Simulation summary

* bare rutile SnO2(110), surface Sn atom (bonded to 5 O, and to Cl of the adsorbate; 1.3 Å below the adsorbate-free surface's top heavy atom) beside reacted SiMe3Cl (split into C3H9Si (on O) and Cl (on Sn)), coverage 0.78 per nm²: PBEsol ΔSCF on r²SCAN+rVV10 geometries (remark: its lab check passed, but had no case like this; its calibration, in a metal, may not carry over; other products may be lower; less sure, as electrons probably drifted into a level that the hole pulls down) Sn 3d5/2 core-level binding energy (CLBE, from the surface's pre-adsorption vacuum level, aligned to one measured peak) 492.82 eV
* bare, unpassivated (10-10) AlN, Sn atom (in C4H12N2Sn; bonded to 2 N, and to N of the surface) of reacted Sn(NMe2)4 (split into C4H12N2Sn (on Al and N), C2H6N (on Al and N) and C2H6N (on Al)), coverage 0.59 per nm²: PBEsol ΔSCF on r²SCAN+rVV10 geometries (remark: its lab check passed, but had no case like this; its calibration, in a metal, may not carry over; other products may be lower) Sn 3d5/2 core-level binding energy (CLBE, from the surface's pre-adsorption vacuum level, aligned to one measured peak) 490.07 eV